Relaxed structures from a DFT study of an ordered alloy with V on 1 of 16 Ru sites in Ru (P63/mmc); neutral Ru15V cell of symmetry P-6m2, in tension along [0001]

They can include metastable forms, forms that only their symmetry keeps from distorting, and reference structures, such as a clean host or a free molecule. Many lattices were held, and may come from another functional.

The crystal with its guest (Ru15V), relaxed in r2SCAN with the lattice free:
{"group": "P-6m2", "cell": {"a": 5.401, "c": 8.527}, "sites": [["Ru", "1b", 0, 0, 0.5], ["Ru", "2i", "2/3", "1/3", 0.2489], ["Ru", "3j", 0.5019, 0.0038, 0], ["Ru", "3k", 0.502, 0.004, 0.5], ["Ru", "6n", 0.1662, 0.3324, 0.2499], ["V", "1a", 0, 0, 0]]}

The crystal with its guest (Ru15V), relaxed in r2SCAN with its tensile strain held at 1% and its other strains free:
{"group": "P-6m2", "cell": {"a": 5.389, "c": 8.613}, "sites": [["Ru", "1f", "2/3", "1/3", 0.5], ["Ru", "2h", "1/3", "2/3", 0.2488], ["Ru", "3j", 0.1685, 0.337, 0], ["Ru", "3k", 0.1687, 0.3373, 0.5], ["Ru", "6n", 0.3341, 0.1671, 0.2501], ["V", "1e", "2/3", "1/3", 0]]}

The crystal with its guest (Ru15V), relaxed in r2SCAN with its tensile strain held at 2.5% and its other strains free:
{"group": "P-6m2", "cell": {"a": 5.372, "c": 8.741}, "sites": [["Ru", "1f", "2/3", "1/3", 0.5], ["Ru", "2h", "1/3", "2/3", 0.2485], ["Ru", "3j", 0.1683, 0.3367, 0], ["Ru", "3k", 0.1686, 0.3372, 0.5], ["Ru", "6n", 0.3337, 0.1669, 0.2505], ["V", "1e", "2/3", "1/3", 0]]}

The crystal with its guest (Ru15V), relaxed in r2SCAN with its tensile strain held at 5% and its other strains free:
{"group": "P-6m2", "cell": {"a": 5.348, "c": 8.954}, "sites": [["Ru", "1f", "2/3", "1/3", 0.5], ["Ru", "2h", "1/3", "2/3", 0.2482], ["Ru", "3j", 0.1681, 0.3363, 0], ["Ru", "3k", 0.1684, 0.3367, 0.5], ["Ru", "6n", 0.3332, 0.1666, 0.2512], ["V", "1e", "2/3", "1/3", 0]]}

The crystal with its guest (Ru15V), relaxed in r2SCAN with its tensile strain held at 7.5% and its other strains free:
{"group": "P-6m2", "cell": {"a": 5.327, "c": 9.167}, "sites": [["Ru", "1b", 0, 0, 0.5], ["Ru", "2i", "2/3", "1/3", 0.2477], ["Ru", "3j", 0.5011, 0.0023, 0], ["Ru", "3k", 0.5013, 0.0026, 0.5], ["Ru", "6n", 0.167, 0.334, 0.2521], ["V", "1a", 0, 0, 0]]}

The crystal with its guest (Ru15V), relaxed in r2SCAN with its tensile strain held at 12.5% and its other strains free:
{"group": "P-6m2", "cell": {"a": 5.281, "c": 9.593}, "sites": [["Ru", "1f", "2/3", "1/3", 0.5], ["Ru", "2h", "1/3", "2/3", 0.2303], ["Ru", "3j", 0.1666, 0.3332, 0], ["Ru", "3k", 0.1682, 0.3364, 0.5], ["Ru", "6n", 0.3316, 0.1658, 0.2622], ["V", "1e", "2/3", "1/3", 0]]}

The crystal with its guest (Ru15V), relaxed in r2SCAN with its tensile strain held at 15% and its other strains free:
{"group": "P-6m2", "cell": {"a": 5.252, "c": 9.806}, "sites": [["Ru", "1b", 0, 0, 0.5], ["Ru", "2i", "2/3", "1/3", 0.2207], ["Ru", "3j", 0.002, 0.501, 0], ["Ru", "3k", 0.5018, 0.0037, 0.5], ["Ru", "6n", 0.1664, 0.3328, 0.2682], ["V", "1a", 0, 0, 0]]}

The crystal with its guest (Ru15V), relaxed in r2SCAN with its tensile strain held at 8.75% and its other strains free:
{"group": "P-6m2", "cell": {"a": 5.316, "c": 9.274}, "sites": [["Ru", "1f", "2/3", "1/3", 0.5], ["Ru", "2h", "1/3", "2/3", 0.2471], ["Ru", "3j", 0.1677, 0.3353, 0], ["Ru", "3k", 0.1679, 0.3357, 0.5], ["Ru", "6n", 0.3324, 0.1662, 0.2529], ["V", "1e", "2/3", "1/3", 0]]}

The crystal with its guest (Ru15V), relaxed in r2SCAN with its tensile strain held at 11.08% and its other strains free:
{"group": "P-6m2", "cell": {"a": 5.298, "c": 9.472}, "sites": [["Ru", "1b", 0, 0, 0.5], ["Ru", "2i", "2/3", "1/3", 0.2374], ["Ru", "3j", 0.5005, 0.0011, 0], ["Ru", "3k", 0.5017, 0.0034, 0.5], ["Ru", "6n", 0.1674, 0.3348, 0.2587], ["V", "1a", 0, 0, 0]]}

The crystal with its guest (Ru15V), relaxed in r2SCAN with its tensile strain held at 10.52% and its other strains free:
{"group": "P-6m2", "cell": {"a": 5.302, "c": 9.424}, "sites": [["Ru", "1b", 0, 0, 0.5], ["Ru", "2i", "2/3", "1/3", 0.2408], ["Ru", "3j", 0.5006, 0.0013, 0], ["Ru", "3k", 0.5014, 0.0027, 0.5], ["Ru", "6n", 0.1672, 0.3343, 0.2564], ["V", "1a", 0, 0, 0]]}

The crystal with its guest (Ru15V), relaxed in r2SCAN with its tensile strain held at 10% and its other strains free:
{"group": "P-6m2", "cell": {"a": 5.307, "c": 9.38}, "sites": [["Ru", "1b", 0, 0, 0.5], ["Ru", "2i", "2/3", "1/3", 0.2431], ["Ru", "3j", 0.5007, 0.0015, 0], ["Ru", "3k", 0.5013, 0.0026, 0.5], ["Ru", "6n", 0.1672, 0.3344, 0.2552], ["V", "1a", 0, 0, 0]]}

The crystal with its guest (Ru15V), relaxed in PBEsol with the lattice free:
{"group": "P-6m2", "cell": {"a": 5.376, "c": 8.499}, "sites": [["Ru", "1b", 0, 0, 0.5], ["Ru", "2i", "2/3", "1/3", 0.249], ["Ru", "3j", 0.5016, 0.0032, 0], ["Ru", "3k", 0.5017, 0.0033, 0.5], ["Ru", "6n", 0.1663, 0.3325, 0.2499], ["V", "1a", 0, 0, 0]]}

The crystal with its guest (Ru15V), relaxed in PBEsol with its tensile strain held at 1% and its other strains free:
{"group": "P-6m2", "cell": {"a": 5.364, "c": 8.584}, "sites": [["Ru", "1b", 0, 0, 0.5], ["Ru", "2i", "2/3", "1/3", 0.2489], ["Ru", "3j", 0.5016, 0.0031, 0], ["Ru", "3k", 0.5017, 0.0033, 0.5], ["Ru", "6n", 0.1663, 0.3326, 0.2501], ["V", "1a", 0, 0, 0]]}

The crystal with its guest (Ru15V), relaxed in PBEsol with its tensile strain held at 2.5% and its other strains free:
{"group": "P-6m2", "cell": {"a": 5.347, "c": 8.712}, "sites": [["Ru", "1b", 0, 0, 0.5], ["Ru", "2i", "2/3", "1/3", 0.2487], ["Ru", "3j", 0.5014, 0.0029, 0], ["Ru", "3k", 0.5016, 0.0032, 0.5], ["Ru", "6n", 0.1665, 0.333, 0.2505], ["V", "1a", 0, 0, 0]]}

The crystal with its guest (Ru15V), relaxed in PBEsol with its tensile strain held at 5% and its other strains free:
{"group": "P-6m2", "cell": {"a": 5.324, "c": 8.924}, "sites": [["Ru", "1f", "2/3", "1/3", 0.5], ["Ru", "2h", "1/3", "2/3", 0.2483], ["Ru", "3j", 0.1678, 0.3357, 0], ["Ru", "3k", 0.168, 0.336, 0.5], ["Ru", "6n", 0.333, 0.1665, 0.2513], ["V", "1e", "2/3", "1/3", 0]]}

The crystal with its guest (Ru15V), relaxed in PBEsol with its tensile strain held at 7.5% and its other strains free:
{"group": "P-6m2", "cell": {"a": 5.303, "c": 9.137}, "sites": [["Ru", "1b", 0, 0, 0.5], ["Ru", "2i", "2/3", "1/3", 0.2479], ["Ru", "3j", 0.5009, 0.0019, 0], ["Ru", "3k", 0.501, 0.002, 0.5], ["Ru", "6n", 0.167, 0.334, 0.2522], ["V", "1a", 0, 0, 0]]}

The crystal with its guest (Ru15V), relaxed in PBEsol with its tensile strain held at 10% and its other strains free:
{"group": "P-6m2", "cell": {"a": 5.285, "c": 9.349}, "sites": [["Ru", "1b", 0, 0, 0.5], ["Ru", "2i", "2/3", "1/3", 0.2471], ["Ru", "3j", 0.5008, 0.0016, 0], ["Ru", "3k", 0.5008, 0.0015, 0.5], ["Ru", "6n", 0.1672, 0.3343, 0.2534], ["V", "1a", 0, 0, 0]]}

The crystal with its guest (Ru15V), relaxed in PBEsol with its tensile strain held at 15% and its other strains free:
{"group": "P-6m2", "cell": {"a": 5.232, "c": 9.774}, "sites": [["Ru", "1b", 0, 0, 0.5], ["Ru", "2i", "2/3", "1/3", 0.2223], ["Ru", "3j", 0.0018, 0.5009, 0], ["Ru", "3k", 0.5004, 0.0009, 0.5], ["Ru", "6n", 0.1671, 0.3341, 0.2653], ["V", "1a", 0, 0, 0]]}

The crystal with its guest (Ru15V), relaxed in PBEsol with its tensile strain held at 13.75% and its other strains free:
{"group": "P-6m2", "cell": {"a": 5.246, "c": 9.668}, "sites": [["Ru", "1b", 0, 0, 0.5], ["Ru", "2i", "2/3", "1/3", 0.2269], ["Ru", "3j", 0.001, 0.5005, 0], ["Ru", "3k", 0.5007, 0.0014, 0.5], ["Ru", "6n", 0.1671, 0.3341, 0.263], ["V", "1a", 0, 0, 0]]}

The crystal with its guest (Ru15V), relaxed in PBEsol with its tensile strain held at 12.5% and its other strains free:
{"group": "P-6m2", "cell": {"a": 5.259, "c": 9.562}, "sites": [["Ru", "1b", 0, 0, 0.5], ["Ru", "2i", "2/3", "1/3", 0.2314], ["Ru", "3j", 0.0002, 0.5001, 0], ["Ru", "3k", 0.5009, 0.0018, 0.5], ["Ru", "6n", 0.1671, 0.3343, 0.2607], ["V", "1a", 0, 0, 0]]}

The crystal with its guest (Ru15V), relaxed in PBEsol with its tensile strain held at 11.25% and its other strains free:
{"group": "P-6m2", "cell": {"a": 5.273, "c": 9.455}, "sites": [["Ru", "1f", "2/3", "1/3", 0.5], ["Ru", "2h", "1/3", "2/3", 0.2385], ["Ru", "3j", 0.1671, 0.3342, 0], ["Ru", "3k", 0.1677, 0.3354, 0.5], ["Ru", "6n", 0.3324, 0.1662, 0.2573], ["V", "1e", "2/3", "1/3", 0]]}

The crystal with its guest (Ru15V), relaxed in PBEsol with its tensile strain held at 10.63% and its other strains free:
{"group": "P-6m2", "cell": {"a": 5.278, "c": 9.403}, "sites": [["Ru", "1b", 0, 0, 0.5], ["Ru", "2i", "2/3", "1/3", 0.2427], ["Ru", "3j", 0.5006, 0.0013, 0], ["Ru", "3k", 0.5008, 0.0017, 0.5], ["Ru", "6n", 0.1672, 0.3343, 0.2552], ["V", "1a", 0, 0, 0]]}

The crystal with its guest (Ru15V), relaxed in RPBE with the lattice free:
{"group": "P-6m2", "cell": {"a": 5.463, "c": 8.629}, "sites": [["Ru", "1f", "2/3", "1/3", 0.5], ["Ru", "2h", "1/3", "2/3", 0.2489], ["Ru", "3j", 0.1684, 0.3369, 0], ["Ru", "3k", 0.1685, 0.3371, 0.5], ["Ru", "6n", 0.3342, 0.1671, 0.25], ["V", "1e", "2/3", "1/3", 0]]}

The crystal with its guest (Ru15V), relaxed in RPBE with its tensile strain held at 1% and its other strains free:
{"group": "P-6m2", "cell": {"a": 5.451, "c": 8.715}, "sites": [["Ru", "1f", "2/3", "1/3", 0.5], ["Ru", "2h", "1/3", "2/3", 0.2488], ["Ru", "3j", 0.1684, 0.3368, 0], ["Ru", "3k", 0.1686, 0.3371, 0.5], ["Ru", "6n", 0.3341, 0.167, 0.2502], ["V", "1e", "2/3", "1/3", 0]]}

The crystal with its guest (Ru15V), relaxed in RPBE with its tensile strain held at 2.5% and its other strains free:
{"group": "P-6m2", "cell": {"a": 5.434, "c": 8.845}, "sites": [["Ru", "1b", 0, 0, 0.5], ["Ru", "2i", "2/3", "1/3", 0.2486], ["Ru", "3j", 0.5016, 0.0032, 0], ["Ru", "3k", 0.5018, 0.0037, 0.5], ["Ru", "6n", 0.1664, 0.3329, 0.2505], ["V", "1a", 0, 0, 0]]}

The crystal with its guest (Ru15V), relaxed in RPBE with its tensile strain held at 5% and its other strains free:
{"group": "P-6m2", "cell": {"a": 5.41, "c": 9.06}, "sites": [["Ru", "1f", "2/3", "1/3", 0.5], ["Ru", "2h", "1/3", "2/3", 0.2482], ["Ru", "3j", 0.168, 0.336, 0], ["Ru", "3k", 0.1683, 0.3365, 0.5], ["Ru", "6n", 0.3332, 0.1666, 0.2513], ["V", "1e", "2/3", "1/3", 0]]}

The crystal with its guest (Ru15V), relaxed in RPBE with its tensile strain held at 7.5% and its other strains free:
{"group": "P-6m2", "cell": {"a": 5.39, "c": 9.276}, "sites": [["Ru", "1f", "2/3", "1/3", 0.5], ["Ru", "2h", "1/3", "2/3", 0.2477], ["Ru", "3j", 0.1677, 0.3354, 0], ["Ru", "3k", 0.1678, 0.3357, 0.5], ["Ru", "6n", 0.3327, 0.1663, 0.2522], ["V", "1e", "2/3", "1/3", 0]]}

The crystal with its guest (Ru15V), relaxed in RPBE with its tensile strain held at 10% and its other strains free:
{"group": "P-6m2", "cell": {"a": 5.37, "c": 9.492}, "sites": [["Ru", "1b", 0, 0, 0.5], ["Ru", "2i", "2/3", "1/3", 0.2446], ["Ru", "3j", 0.5009, 0.0017, 0], ["Ru", "3k", 0.5013, 0.0027, 0.5], ["Ru", "6n", 0.1672, 0.3344, 0.2547], ["V", "1a", 0, 0, 0]]}

The crystal with its guest (Ru15V), relaxed in RPBE with its tensile strain held at 12.5% and its other strains free:
{"group": "P-6m2", "cell": {"a": 5.345, "c": 9.708}, "sites": [["Ru", "1b", 0, 0, 0.5], ["Ru", "2i", "2/3", "1/3", 0.2305], ["Ru", "3j", 0.0001, 0.5, 0], ["Ru", "3k", 0.5015, 0.003, 0.5], ["Ru", "6n", 0.1671, 0.3342, 0.2622], ["V", "1a", 0, 0, 0]]}

The crystal with its guest (Ru15V), relaxed in RPBE with its tensile strain held at 15% and its other strains free:
{"group": "P-6m2", "cell": {"a": 5.319, "c": 9.923}, "sites": [["Ru", "1f", "2/3", "1/3", 0.5], ["Ru", "2h", "1/3", "2/3", 0.2216], ["Ru", "3j", 0.1657, 0.3314, 0], ["Ru", "3k", 0.1673, 0.3346, 0.5], ["Ru", "6n", 0.3327, 0.1664, 0.2668], ["V", "1e", "2/3", "1/3", 0]]}

The crystal with its guest (Ru15V), relaxed in RPBE with its tensile strain held at 8.75% and its other strains free:
{"group": "P-6m2", "cell": {"a": 5.38, "c": 9.384}, "sites": [["Ru", "1b", 0, 0, 0.5], ["Ru", "2i", "2/3", "1/3", 0.2461], ["Ru", "3j", 0.501, 0.0019, 0], ["Ru", "3k", 0.5013, 0.0025, 0.5], ["Ru", "6n", 0.1671, 0.3341, 0.2535], ["V", "1a", 0, 0, 0]]}

The crystal with its guest (Ru15V), relaxed in RPBE with its tensile strain held at 11.19% and its other strains free:
{"group": "P-6m2", "cell": {"a": 5.361, "c": 9.595}, "sites": [["Ru", "1b", 0, 0, 0.5], ["Ru", "2i", "2/3", "1/3", 0.2372], ["Ru", "3j", 0.5004, 0.0008, 0], ["Ru", "3k", 0.5012, 0.0024, 0.5], ["Ru", "6n", 0.1671, 0.3343, 0.2581], ["V", "1a", 0, 0, 0]]}
